First-principles data

Within r2SCAN+rVV10, a (100)-oriented surface of Al5Ni2Nb (I4/mmm, tetragonal) (5.9 Å film) is found to have a N(E) within ~0.2 eV of EF of 0.400 states/eV per atom.
Within DFT-PBEsol, a (100)-oriented surface of GaIr2Ti (I4/mmm, tetragonal) (6.1 Å film) is found to have a N(E) within ~0.2 eV of EF of 0.910 states/eV per atom.
Within r2SCAN+SOC, the (11-20) surface of RuRh2Pd (R-3m) (5.4 Å film) is found to have a N(E) within ~0.2 eV of EF of 1.454 states/eV per atom.
Within DFT-PBEsol, PdCoGe2Si2 (R3m, rhombohedral) is found to have a N(E) within ~0.2 eV of EF of 0.245 states/eV per atom, a polycrystalline shear modulus in the Voigt-Reuss-Hill approximation of 34.91 GPa, an E_VRH of 96.83 GPa, a C11 of 194.4 GPa, a C12 of 110.1 GPa and a C13 of 122.9 GPa.
Within DFT (r2SCAN), a (11-20)-oriented surface of Au2ScMg (P6_3/mmc, hexagonal) (11.3 Å film) is found to have a N(E) within ~0.2 eV of EF of 0.725 states/eV per atom.
MoNb (Fd-3m, cubic) was studied in hybrid DFT (HSE06), where its N(E) within ~0.2 eV of EF equals 0.558 states/eV per atom and its mean Fermi velocity ⟨vF⟩ equals 8.592 10⁵ m/s.
Within DFT (r2SCAN), a (10-10)-oriented surface of Al5Si (P-62m, hexagonal) (16.9 Å film) is found to have a N(E) within ~0.2 eV of EF of 0.393 states/eV per atom.
Within DFT (r2SCAN), a (001)-oriented surface of AuTi2 (I4/mmm, tetragonal) (5.6 Å film) is found to have a N(E) within ~0.2 eV of EF of 2.435 states/eV per atom.
Within DFT-PBEsol, a (10-11)-oriented surface of AlB2-type zirconium boride (12.9 Å film) is found to have a N(E) within ~0.2 eV of EF of 0.222 states/eV per atom.
A (010) thin film of Zn5Ni2La (about 7 Å thick (on the ordered crystal's own axes)) was studied in DFT (LDA), where its N(E) within ~0.2 eV of EF equals 0.534 states/eV per atom.
The (110) surface of BaHg2 (Imma) (10.8 Å film) was studied in WC, where its N(E) within ~0.2 eV of EF equals 0.609 states/eV per atom.
A (010)-oriented surface of CoLaC (P2_1/c, monoclinic) (9.3 Å film) was studied in hybrid DFT (HSE06), where its N(E) within ~0.2 eV of EF equals 0.158 states/eV per atom.
A (001)-oriented surface of TiWHf2O8 (Immm, orthorhombic) (10.1 Å film) was studied in DFT (r2SCAN), where its N(E) within ~0.2 eV of EF equals 0.254 states/eV per atom.
Within DFT-PBEsol, a (100)-oriented surface of BiRh2La2 (P4/mbm, tetragonal) (3.8 Å film) (remark: doubtful) is found to have a N(E) within ~0.2 eV of EF of 0.543 states/eV per atom.
Within v2-sregTM, AuPt2Ca3 (Cmmm, orthorhombic) is found to have a N(E) within ~0.2 eV of EF of 0.295 states/eV per atom.
Within hybrid DFT (HSE06), a (110) thin film of InAgPtSc (about 12 Å thick) (remark: doubtful) is found to have a N(E) within ~0.2 eV of EF of 0.354 states/eV per atom.
A (10-10)-oriented surface of InCu5 (P-62m, hexagonal) (11.9 Å film) was studied in DFT (LDA) (remark: doubtful), where its N(E) within ~0.2 eV of EF equals 0.413 states/eV per atom.
A (100)-oriented surface of AuMoV2 (P4/nmm, tetragonal) (9.2 Å film) was studied in hybrid DFT (HSE06), where its N(E) within ~0.2 eV of EF equals 0.562 states/eV per atom.
Within DFT-PBEsol, the (010) surface of Ti5Ge (Cmmm) (19.1 Å film) is found to have a N(E) within ~0.2 eV of EF of 1.462 states/eV per atom.
Within DFT-PBEsol, a (110)-oriented surface of SnAu (Pnma, orthorhombic) (9.9 Å film) (remark: doubtful) is found to have a N(E) within ~0.2 eV of EF of 0.389 states/eV per atom.
Within r2SCAN+rVV10, a two-dimensional structure of Cr2NbSe6 (C2/m, monoclinic) (2 layers) is found to have a N(E) within ~0.2 eV of EF of 0.356 states/eV per atom, a DOS spin polarization near EF of 49.84 % and a maximum atom-resolved spin moment of 2.840 μ_B.
Within BEEF-vdW, a (110)-oriented surface of In3Se2S2 (C2/m, monoclinic) (7.4 Å film) is found to have a N(E) within ~0.2 eV of EF of 0.420 states/eV per atom.
A (100)-oriented surface of Ni3PdFe (P-1, triclinic) (8.2 Å film) was studied in DFT-PBEsol, where its N(E) within ~0.2 eV of EF equals 1.090 states/eV per atom, its DOS spin polarization near EF equals -67.95 % and its maximum atom-resolved spin moment equals 2.957 μ_B.
A (110)-oriented surface of PtFeTiLi (F-43m, cubic) (6.2 Å film) was studied in DFT-PBEsol, where its N(E) within ~0.2 eV of EF equals 0.974 states/eV per atom, its DOS spin polarization near EF equals -53.18 % and its maximum atom-resolved spin moment equals 2.321 μ_B.